| Crystal | Case | Theory | Remark | Result |
|---|---|---|---|---|
| reaction RhCl(CO)2(g) + SiHCl3(g) → Rh(SiCl3)(CO)2(g) + HCl(g) | - | ωB97M-V//ωB97X-D3(BJ) | not checked against measurements | H(products) − H(reactants) at 298 K 5.6 kJ mol⁻¹; Gibbs free energy of reaction at 100 °C and 1 bar 15.7 kJ mol⁻¹; Gibbs free energy of reaction at 200 °C and 1 bar 19.0 kJ mol⁻¹; Gibbs free energy of reaction at 300 °C and 1 bar 22.2 kJ mol⁻¹; Gibbs free energy of reaction at 400 °C and 1 bar 25.5 kJ mol⁻¹ |
| gas-phase reaction AlH3(NEtMe2) + NH3 → AlH2(NH2)(NEtMe2) + H2 | - | ωB97M-V//PBE0-D3(BJ) | not checked against measurements | molar enthalpy of reaction, Δ_rH_m, at 298 K -64.8 kJ mol⁻¹; Gibbs free energy of reaction at 298 K and 1 bar -54 kJ mol⁻¹; Gibbs free energy of reaction at 500 K and 1 bar -47 kJ mol⁻¹; Gibbs free energy of reaction at 700 K and 1 bar -42 kJ mol⁻¹ |
| gas-phase reaction Si(NHiPr)(OMe)3 → SiH(OMe)3 + HN=CMe2 | - | CCSD(T)//PBE0-D3(BJ) | not checked against measurements | molar enthalpy of reaction, Δ_rH_m, at 298 K 153.6 kJ mol⁻¹ |
| gas-phase reaction TeMe2 + H2O → TeMe(OH) + CH4 | - | ωB97M(2)//PBE0-D3(BJ) | not checked against measurements | molar enthalpy of reaction, Δ_rH_m, at 298 K 13.2 kJ mol⁻¹ |
| gas-phase reaction ReO3Me + H2O → ReO3(OH) + CH4 | - | CCSD(T)//PBE0-D3(BJ) | not checked against measurements | molar enthalpy of reaction, Δ_rH_m, at 298 K -47.1 kJ mol⁻¹ |
| oxidative addition reaction Rh(CH2CHCH2)(CO)2 + HCl → RhH(CH2CHCH2)Cl(CO)2 in the gas phase | - | PW6B95-D3(BJ)//ωB97X-D3(BJ) | the same calculation in ωB97M-V missed its lab check on transition metals' reaction enthalpies; the path may end in a higher isomer of the product | H(products) − H(reactants) at 298 K -14.7 kJ mol⁻¹ |
| gas-phase reaction AlH3 → AlH + H2 | - | optB88-vdW//PBE0-D3(BJ) | the same calculation in ωB97M-V missed its lab check | 298 K enthalpy of reaction 113.6 kJ mol⁻¹ |
| ligand redistribution WF6(g) + Al(C2H5)3(g) → W(C2H5)F5(g) + Al(C2H5)2F(g) | - | CCSD(T)//ωB97X-D3(BJ) | not checked against measurements | H(products) − H(reactants) at 298 K -57.1 kJ mol⁻¹ |
| the gas-phase ligand exchange Ru(CH3)Cp(CO)2 + BH3 → RuHCp(CO)2 + BH2CH3 | - | PBE0-D3(BJ)//ωB97X-D3(BJ) | not checked against measurements | H(products) − H(reactants) at 298 K -88.2 kJ mol⁻¹ |
| the gas-phase reaction HfH4 + H2O → HfH3(OH) + H2 | - | CCSD(T)//PBE0-D3(BJ) | not checked against measurements | molar enthalpy of reaction, Δ_rH_m, at 298 K -217.3 kJ mol⁻¹ |
| gas-phase reaction Mo(C6H6)2 → Mo(C6H6) + C6H6 | - | r2SCAN+rVV10//PBE0-D3(BJ) | not checked against measurements | 298 K enthalpy of reaction 352.3 kJ mol⁻¹ |
| gas-phase reaction Cu(hfac)2 + NH3 → Cu(NH2)(hfac) + Hhfac | hfac: hexafluoroacetylacetonato | ωB97M(2)//PBE0-D3(BJ) | not checked against measurements | molar enthalpy of reaction, Δ_rH_m, at 298 K 103.1 kJ mol⁻¹ |
| gas-phase reaction GeMe4 + H2O → GeMe3(OH) + CH4 | - | r2SCAN-D4//PBE0-D3(BJ) | not checked against measurements | molar enthalpy of reaction, Δ_rH_m, at 298 K -58.2 kJ mol⁻¹ |
| the gas-phase reaction Zn(Me-amd)2 + H2O → Zn(OH)(Me-amd) + HMe-amd | Me-amd: N,N'-dimethylacetamidinato | r2SCAN-D4//PBE0-D3(BJ) | not checked against measurements | molar enthalpy of reaction, Δ_rH_m, at 298 K 37.4 kJ mol⁻¹ |
| gas-phase reaction Al(CH3CH(CH2)CH3)2(hfac) → Al(CH3CH(CH2)CH3)(CH3CHCH2)(hfac) + CH3 | hfac: hexafluoroacetylacetonate | ωB97M(2)//PBE0-D3(BJ) | not checked against measurements | 298 K enthalpy of reaction 276.5 kJ mol⁻¹ |
| the gas-phase reaction WCl5 + Si(NH2)(OSiH3)3 → W(NH2)Cl4 + SiCl(OSiH3)3 | second reactant: a molecular model of an amino group on oxide; surface modeled: silicon oxynitride | PBE0-D3(BJ)//ωB97X-D3(BJ) | not checked against measurements; strong spin-orbit coupling is left out | H(products) − H(reactants) at 298 K -53.4 kJ mol⁻¹ |
| gas-phase ligand exchange Cu(Me-amd) + AlCl3 → CuCl + Al(Me-amd)Cl2 | Me-amd: N,N'-dimethylacetamidinate | ωB97M-V//ωB97X-D3(BJ) | not checked against measurements | H(products) − H(reactants) at 298 K -145.9 kJ mol⁻¹; Gibbs free energy of reaction at 100 °C and 1 bar -140.4 kJ mol⁻¹; Gibbs free energy of reaction at 200 °C and 1 bar -138.0 kJ mol⁻¹; Gibbs free energy of reaction at 300 °C and 1 bar -135.4 kJ mol⁻¹; Gibbs free energy of reaction at 400 °C and 1 bar -132.8 kJ mol⁻¹ |
| the gas-phase protolysis RhCp(CO)2 + N2H4 → Rh(NH2NH)(CO)2 + CpH | - | CCSD(T)//ωB97X-D3(BJ) | the same calculation in ωB97M-V missed its lab check on transition metals' reaction enthalpies | H(products) − H(reactants) at 298 K 95.1 kJ mol⁻¹ |
| gas-phase reaction Ti(NMe2)4 → TiH(NMe2)3 + MeN=CH2 | - | CCSD(T)//PBE0-D3(BJ) | not checked against measurements | molar enthalpy of reaction, Δ_rH_m, at 298 K 191.4 kJ mol⁻¹ |
| the gas-phase reaction MoO2Br2 + Si(OH)(OSiH3)3 → MoO2(OSi(OSiH3)3)Br + HBr | second reactant: a molecular model of a lone silanol; surface modeled: silica | r2SCAN-D4//ωB97X-D3(BJ) | not checked against measurements | H(products) − H(reactants) at 298 K 5.3 kJ mol⁻¹ |
| the gas-phase reaction SiCl3N(C(CH3)(NCH(CH3)2))(CH(CH3)2) → SiCl3N(C(CH3)(NCH(CH3)2))(CHCH3) + CH3 | - | PBE0-D3(BJ) | not checked against measurements | 298 K enthalpy of reaction 304.4 kJ mol⁻¹; entropy of reaction at 298 K and 1 bar 188 J/(mol K) |
| gas-phase reaction CF3CHCHC(CF3)O → CF3CHCHCO + CF3 | - | CCSD(T)//PBE0-D3(BJ) | not checked against measurements | 298 K enthalpy of reaction 339.3 kJ mol⁻¹ |
| the gas-phase reaction Al(CH3CH(CH2)CH3)Br2 → AlBr2 + CH3CH(CH2)CH3 | - | r2SCAN-D4//PBE0-D3(BJ) | not checked against measurements | 298 K enthalpy of reaction 297.4 kJ mol⁻¹ |
| gas-phase protolysis CoCp2 + HI → CoCpI + CpH | - | PBE0-D3(BJ)//ωB97X-D3(BJ) | the same calculation in ωB97M-V missed its lab check on transition metals' reaction enthalpies | H(products) − H(reactants) at 298 K -28.4 kJ mol⁻¹ |